First-principles data

[HSE06 ΔSCF on r2SCAN geometries] amorphous indium-gallium oxide (1:1 In:Ga), O atom (neighbours Ga at 1.94 Å (which has 3 O), In at 2.13 Å (5 O), In at 2.17 Å (6 O); 2.64 Å from the defect) at an O vacancy holding one H (charge -1; as H on metal; the missing O was bonded to 2 In and 2 Ga; nearest metals Ga at 1.9 Å, In at 2.1 Å, In at 2.2 Å, Ga at 2.3 Å and Ga at 3.6 Å) (remark: not checked against measurements; a learned potential made the glass; metals trap two of the electrons, and in HSE06 such forms are almost never as stable as charge +1; without the cell's charged background, about 0.2 eV higher per unit of positive charge): core-level O 1s binding-energy shift (relative to its element's mean in the defect-free film) = -1.19 eV